Simulation summary

Calculations on the (010) surface of KNa2P3O9 in P-1 (ending in half a plane of O over K, half a plane of O and P) with DFT-r2SCAN yield a position of filled surface states above the valence band edge of 0.47 eV and a direction-averaged surface stress (tensile positive) of 0.6 N/m. With DFT-r2SCAN, we obtain for the (10-10) surface of BaGa(BO3)F2 in P63/m (ending in half a plane of Ba over O) a position of filled surface states above the valence band edge of 1.02 eV, a depth of empty surface states below the conduction band minimum of 0.33 eV and a direction-averaged surface stress (tensile positive) of 0.0 N/m. With r2SCAN+rVV10, we obtain for the triclinic C<sub>10</sub>H<sub>13</sub>O<sub>11</sub>Pr (111) surface in P-1 (terminated by H over H<sub>2</sub>O) (remark: 4f levels left out) a position of filled surface states above the valence band edge of 0.12 eV and a direction-averaged surface stress (tensile positive) of 0.2 N/m. With DFT-r2SCAN, we obtain for the monoclinic BaUTiO<sub>6</sub> (100) surface in P2<sub>1</sub>/c (terminated by Ba over O) a position of filled surface states above the valence band edge of 0.30 eV and a direction-averaged surface stress (tensile positive) of 1.0 N/m. With DFT-r2SCAN, we obtain for the (103) surface of Ba2Ag2CoO2Se2 in I4/mmm (ending in half a plane of OSe2 over BaAg) a position of filled surface states above the valence band edge of 0.55 eV and a direction-averaged surface stress (tensile positive) of -0.9 N/m. Calculations on the (10-14) surface of BaB2S4 in R-3c (ending in S over Ba) with r2SCAN+rVV10 yield a position of filled surface states above the valence band edge of 0.47 eV and a direction-averaged surface stress (tensile positive) of 0.2 N/m. With DFT-r2SCAN, we obtain for the orthorhombic CsNbB<sub>2</sub>O<sub>6</sub> (110) surface in Pmn2<sub>1</sub> (terminated by half a layer of O over B, half a layer of O and O) a position of filled surface states above the valence band edge of 0.74 eV and a direction-averaged surface stress (tensile positive) of -0.1 N/m. Calculations on the rhombohedral GaMoF<sub>6</sub> (0001) surface in R-3 (terminated by half a layer of Ga over 3 F) with r2SCAN+U yield a position of filled surface states above the valence band edge of 0.78 eV, a depth of empty surface states below the conduction band minimum of 1.94 eV and a direction-averaged surface stress (tensile positive) of 0.2 N/m. With DFT-r2SCAN, we obtain for the (10-11) facet of CuHPO4 (copper hydrogen phosphate) in R-3 (top layer CuHO2, then O and O) a position of filled surface states above the valence band edge of 0.32 eV, a depth of empty surface states below the conduction band minimum of 0.65 eV and a direction-averaged surface stress (tensile positive) of 0.4 N/m. Calculations on the dinickel orthosilicate spinel (111) surface (terminated by half a layer of Ni over 4 O) with r2SCAN+U yield a position of filled surface states above the valence band edge of 0.14 eV, a depth of empty surface states below the conduction band minimum of 1.89 eV and a direction-averaged surface stress (tensile positive) of -1.1 N/m. Calculations on the orthorhombic sodium bis(oxalate)borate (101) surface in Cmcm (terminated by half a layer of O over half a layer of O, half a layer of C, half a layer of NaB, half a layer of C, half a layer of O, half a layer of O and 2 O) with DFT-r2SCAN yield a position of filled surface states above the valence band edge of 0.20 eV and a direction-averaged surface stress (tensile positive) of 0.2 N/m. Calculations on the hexagonal aluminium selenite (10-10) surface in P6<sub>3</sub>/m (terminated by O over Se and 2 O) with DFT-r2SCAN yield a position of filled surface states above the valence band edge of 1.33 eV, a depth of empty surface states below the conduction band minimum of 0.15 eV and a direction-averaged surface stress (tensile positive) of -0.5 N/m.